Within PBEsol, a neutral silver vacancy ($\mathrm{V_{Ag}}$) (site 1 of 5) in Au$_3$Ag$_{12}$In [P4/mmm, no. 123] (32-atom cell, from the pure elements) is found to have a formation energy E$_f$ of 0.90 eV.